DFT results

Calculations on a neutral As self-interstitial in InAlPAs [R3m] (28-atom host supercell, chemical potentials taken from the elemental phases) with rSCAN (remark: doubtful: it includes the strain energy of another functional's geometry) yield a defect formation enthalpy ΔH_f of 3.3 eV.